Simulation summary

r2SCAN+rVV10 run on ε-Cu₁₅Si₄ (100) grown on cubic TaN (100) finished: interface separation energy = 2.17 J/m2, shortest interatomic distance across the interface = 2.04 Å, contact potential difference Φ(Cu₁₅Si₄) − Φ(TaN) = 1.67 eV
r²SCAN run on monoclinic Sc₃ReO (space group C2/m) finished: modulus of rigidity = 75 GPa, Young's modulus = 188 GPa
r²SCAN run on copper containing dissolved aluminum at 750 kelvin finished: free energy change per solute atom on segregation from the bulk to grain boundaries = -0.144 eV, GB segregation energy at the energetically preferred site = -0.232 eV, ΔV per solute atom = 2.64 Å3
HSE06 + SOC run on Hg0.3125Cd0.6875Se/Hg0.6875Cd0.3125Se on Zn0.25Cd0.75Se(001) finished: conduction band discontinuity ΔE_c (positive if higher in Hg₀.₆₈₇₅Cd₀.₃₁₂₅Se) = -0.425 eV, valence band discontinuity ΔE_v (positive if higher in Hg₀.₃₁₂₅Cd₀.₆₈₇₅Se) = -0.197 eV, theoretical E_g(Hg₀.₃₁₂₅Cd₀.₆₈₇₅Se) = 0.769 eV, theoretical E_g(Hg₀.₆₈₇₅Cd₀.₃₁₂₅Se) = 0.147 eV